Calculated properties

crystal	functional	remark	static relative permittivity ε$_r$
glassy In-doped ZnO (22 cation % In)	r²SCAN	a learned potential made the glass	12.612
glassy indium zinc aluminum oxide (Zn/(In+Zn+Al) = 0.31, Al/(In+Zn+Al) = 0.14)	r²SCAN	a learned potential made the glass	14.299
glassy zirconium yttrium hafnium titanium oxide (Y/(Zr+Y+Hf+Ti) = 0.27, Hf/(Zr+Y+Hf+Ti) = 0.24, Ti/(Zr+Y+Hf+Ti) = 0.09)	r²SCAN	a learned potential made the glass	21.340
glassy hafnium niobium oxide (Nb/(Hf+Nb) = 0.16)	r²SCAN	a learned potential made the glass	20.075